With r²SCAN+rVV10, we obtain for one triplet O2 molecule in amorphous SiO2 (at one cell's lowest site, centred 3.25 Å from the nearest atom of the undisturbed glass, closest contact O to O 3.23 Å, at rest) (remark: a learned potential made the glass; the search can miss sites where the gas takes an electron or reacts) a highest harmonic vibrational wavenumber of the guest in the rigid glass of 1640 1/cm, a harmonic wavenumber ν̃ of the 2nd highest guest mode in a rigid glass matrix of 60 1/cm, a 3rd highest harmonic frequency of the guest (host atoms fixed) of 50 1/cm and a 4th highest harmonic frequency of the guest (host atoms fixed) of 40 1/cm.